Calculated properties

- hexagonal WSi2, (11-20) surface plane, 5.3 Å slab: DFT (LDA) (remark: doubtful: it includes the strain energy of another functional's geometry) specific surface energy 2.55 J/m2
- Heusler MnCo2Si (space group Fm-3m), (110) surface, 3.9 Å film: r2SCAN+rVV10 (remark: doubtful: it includes the strain energy of another functional's geometry) specific surface energy 2.74 J/m2
- rhombohedral HfZrCO (space group R3m), (11-20) surface plane, 6.5 Å slab: DFT-r2SCAN (remark: doubtful: it includes the strain energy of another functional's geometry) specific surface energy 2.85 J/m2
- LiC6 (space group P6/mmm), (10-10) surface, 11.2 Å film: DFT-PBE specific surface energy 3.67 J/m2
- orthorhombic ordered In0.5Ga0.5N (space group Pmc21), (010) surface plane, 5.9 Å slab: DFT-PBE specific surface energy 1.27 J/m2
- L10 PdPt, (101) surface plane, 11.2 Å slab: PET-OMAD-S (machine-learned potential) specific surface energy 1.62 J/m2
- orthorhombic NbMo2 (space group Fmmm), (010) surface plane, 4.5 Å slab: DFT-r2SCAN (remark: doubtful: it includes the strain energy of another functional's geometry) specific surface energy 2.70 J/m2
- orthorhombic MoCr2Si6 (space group C222), (001) surface plane, 6.4 Å slab: DFT-PBE (remark: doubtful) specific surface energy 1.92 J/m2
- wurtzite CdS (space group P63mc), (11-20) surface, 4.1 Å film: DFT-PBEsol specific surface energy 0.35 J/m2
- tetragonal In2AlP3 (space group I-4m2), (100) surface plane, 4.1 Å slab: DFT-PBEsol specific surface energy 0.65 J/m2
- antiferrodistortive SrTiO3, (100) surface plane, 8.3 Å slab: r2SCAN+D3(BJ)-ATM specific surface energy 1.41 J/m2
- trigonal Mg2SnZn3S3Se3 (space group P31m), (10-10) surface plane, 12.1 Å slab: PET-OMat-S+D3(BJ) (machine-learned potential) specific surface energy 0.43 J/m2
- wurtzite BN, (11-20) surface plane, 5.1 Å slab: DFT-PBE (remark: doubtful: it includes the strain energy of another functional's geometry) specific surface energy 2.36 J/m2
- orthorhombic RuSeTe (space group Pmn21), (100) surface plane, 5.9 Å slab: PET-OMAD-S (machine-learned potential) specific surface energy 1.20 J/m2
- orthorhombic TiTaNbMo3 (space group Cmm2), (010) surface plane, 9.1 Å slab: DFT (LDA) specific surface energy 2.69 J/m2
- rhombohedral PbMgSeTe (space group R3m), (11-20) surface plane, 6.4 Å slab: PET-MAD-S 1.6 (machine-learned potential) specific surface energy 0.50 J/m2